DFT results

With PBEsol, we obtain for a neutral Rh vacancy in a sheet of RhTeBr (36-atom cell, from the pure elements) a formation enthalpy of 1.7 eV. Calculations on Al₂GaCu₅ (1 0 0) (space group I4/mmm, No. 139) (6.3 Å slab) with r²SCAN yield a surface energy γ of 1.2 J/m2. With PBEsol, we obtain for a Mo_{Ta} center in cubic Laves phase Cr₂Ta (Mo doping level: 25%) an average DOS within approximately ±0.4 eV of the Fermi level of 1.178 states/eV per atom. Calculations on a v_{V}[0] center (next to 4 Ta and 4 V) in RuV₂Ta (space group F-43m, No. 216) (32-atom supercell) with r²SCAN yield an average nearest-neighbor outward relaxation at the defect site of -0.049 Å and a largest displacement of a host atom of 0.110 Å. Calculations on a Mn_{Mg} center in Al₂Pt₂LaMg (space group P-3m1, No. 164) (1 in every 6 substituted) with rMS-RPBEl yield an average DOS within approximately ±0.4 eV of the Fermi level of 0.562 states/eV per atom, a spin polarization near the Fermi level of -4.20 %, a net μ_spin per cell of 3.581 μB and a max. atomic spin moment ms of 3.756 μB. Calculations on Ga₂PdRu (1 1 0) (space group P4/mmm, No. 123) (8.6 Å slab) with PBEsol yield a workfunction of 4.9 eV. Calculations on a V_{Ba}[0] center (site 1 of 2) in Cr₂ZrBa₃O₉ (space group P-3m1, No. 164) (30-atom host supercell, chemical potentials taken from the elemental phases) with PBEsol yield a formation enthalpy of 6.7 eV. Calculations on BiIr₂O₆ (11-20) (space group P-31m, No. 162) (10.6 Å slab) with PBEsol (remark: not the ground state) yield a magnetic moment of 0.1 μB per atom. With PBEsol, we obtain for SnCdO₃ (space group R3c, No. 161) a Debye temperature derived from elastic moduli of 446.8 K. Calculations on a vanadium dopant on a Mo site (14-fold site) in Co₃Mo₄ (space group P6/mmm, No. 191) (V doping level: 25%) with r2SCAN+rVV10 (remark: doubtful) yield an average DOS within approximately ±0.4 eV of the Fermi level of 0.920 states/eV per atom. With HSE06, we obtain for Th₂Ge (1 0 1) (space group I4/mcm, No. 140) (9.3 Å slab) a workfunction of 3.0 eV. With HSE06, we obtain for MgSO₄ (1 1 0) (space group I4₁/amd, No. 141) (11.6 Å slab) a calculated band gap of 7.2 eV.